At the DFT (r2SCAN) level, silver at the magnesium position (Ag_Mg) in Cu3MgS2Se2 (space group P3m1) (1 in every 4 substituted) shows a unit-cell edge length a of 3.796 Å, a unit-cell edge length c of 12.79 Å, an average distance from the impurity site to the 4 nearest atoms of 2.476 Å and a change in cell volume per atom of -0.087 %.

According to DFT-PBE, ordered Sr0.5Ca0.5H2 (space group Pmn21) has a unit-cell edge length a of 3.736 Å, a unit cell dimension b of 6.154 Å and a unit-cell edge length c of 7.049 Å.